Calculated properties

According to r²SCAN+rVV10, Cr₂IrSe₅ (chromium iridium selenide) [#15] has a formation energy of -0.52 eV/atom.